Formula, Space group, System, Theory, Result
Li₄GeO₄ (lithium orthogermanate), "Cmcm, no. 63", "nitrogen-for-oxygen substitution (N_{O}), 8f site at (0, 0.2, 0.51), most favorable growth conditions for the defect", r2SCAN with HSE06 band edges, formation energy with Fermi level in mid gap 2.60 eV
Ba₂Sn, "Pnma, no. 62", "sodium-for-barium substitution (Na_{Ba}), 4c position, (x, y, z) = (0.15, 0.25, 0.58)", r2SCAN with HSE06 band edges, transition level above valence band (0/-1) 0.01 eV; transition level below conduction band (0/-1) 0.36 eV
T2-MgAl2C2, P-3m1, "Si on Al's site, in the growth that favours it most", r2SCAN with HSE06 band edges, formation energy with Fermi level in mid gap 0.65 eV
WSeS (tungsten sulfide selenide), "P3̄m1, no. 164", "(0001) face, Se termination above W", r2SCAN+rVV10, outer atoms move out from slab middle (Se) 0.00 Å